According to PBEsol, La2PdPtIn2Ga4 (space group C222) has a density of states within about 0.4 eV of the Fermi energy of 0.469 states/eV per atom, an isotropic shear modulus μ (Hill approximation) of 42.93 GPa, a Hill-averaged Young's modulus of 112.1 GPa, a maximum zone-centre vibrational frequency of the computational cell of 245.3 1/cm, a ΔH_mix relative to LaPdInGa2 (I-4m2) and LaPtInGa2 (I-4m2) of -0.711 meV atom⁻¹ and a polycrystalline Poisson's ratio ν (Hill average) of 0.305.
At the r²SCAN level, Sn3Pb2Si3 (tin lead silicide) (space group Amm2) shows a density of states within about 0.4 eV of the Fermi energy of 0.144 states/eV per atom and a maximum zone-centre vibrational frequency of the computational cell of 383.5 1/cm.